First-principles data

formula, symmetry, case, functional, result
BaBi2Mo4O16, C2/c, -, r2SCAN+rVV10, ρ_calc 6.11 g/cc; energy relative to competing phases -13 meV/atom; cohesive energy of the solid 5.52 eV atom⁻¹
Rh₆FeB₃(310) surface, #36, -, r²SCAN, work function φ 4.9 eV
TiGaN₂, #123, -, r²SCAN, magnetic moment 0.0 μB/atom
Cs2Li2GeO4, P-1, (001) surface, r²SCAN, specific surface energy 0.3 J m⁻²